Calculated properties

formula & space group & method & result \\
\hline
Hf$_{2}$Ga$_{2}$N & P6$_{3}$/mmc, #194 & r2SCAN meta-GGA & density 10.24 g/cm³; energy above competing phases 144 meV/atom; cohesive energy 5.56 eV/atom; states at Fermi level 0.47 per eV per atom \\
La$_{3}$Bi$_{5}$O$_{8}$I$_{4}$Cl$_{4}$ & P4mm, #99 & r²SCAN+rVV10 & formation energy -2.08 eV per atom \\